First-principles data

Formula & System & Theory & Remark & Adsorbate binding energy Eb (more negative = stronger binding) [eV] \\
\hline
octafluorocyclobutane adsorbed on bare α-quartz SiO2(0001), closed by siloxane bridges & non-dissociative adsorption, θ = 0.70 nm⁻² & HSE06-D3//r2SCAN+rVV10 & not checked against measurements & -0.26 \\